Simulation summary

3C-carborundum by PET-OMAD-S (machine-learned potential) → total-energy difference E − E_R3m -1.87 meV per atom